DFT results

Crystal, System, Theory, Remark, Thickness coupling coefficient kt² [%]
"calcium- and tin-codoped wurtzite AlN, with 25% and 25% of cation sites occupied, respectively", "zero external stress, random alloy modelled by one Al24Ca12Sn12N48 SQS", DFT-r2SCAN, the same calculation in r2SCAN+rVV10 missed its lab check, 9.2
wurtzite-type ZnO containing Al at 4.17% of cation sites and charge-balancing cation vacancies at 2.08% of cation sites, "zero external stress, random alloy modelled by one Zn45Al2O48 SQS", DFT (LDA), not checked against measurements, 8.5